Calculated properties

Na3RbF4 (Cmmm) (Imma order with 42% unlike pairs) was studied in MS2 (remark: doubtful: it includes the strain energy of another functional's geometry), where its energy per atom referenced to the Cmmm atomic arrangement equals 0.063 meV/atom.
VW (I4_1/amd) was studied in GGA-PBE (remark: doubtful: it includes the strain energy of another functional's geometry), where its energy per atom referenced to the Cmmm atomic arrangement equals 5.016 meV/atom.
Within GGA-PBEsol, SnGeO4 (Immm) (remark: doubtful: it includes the strain energy of another functional's geometry) is found to have an energy per atom referenced to the Cmmm atomic arrangement of -0.365 meV/atom.
YScIn2N4 (Imma) (46% unlike-species pairs, Imma ordering) was studied in SCAN (remark: doubtful: it includes the strain energy of another functional's geometry), where its energy per atom referenced to the Cmmm atomic arrangement equals -11.45 meV/atom.
Within PET-OMat-S (machine-learned potential), Mg4S2SeTe (P2/m) is found to have an energy per atom referenced to the Cmmm atomic arrangement of -23.91 meV/atom.
Within DFT-LDA, TaMo (Pm-3m) (remark: doubtful: it includes the strain energy of another functional's geometry) is found to have an energy per atom referenced to the Cmmm atomic arrangement of -88.81 meV/atom.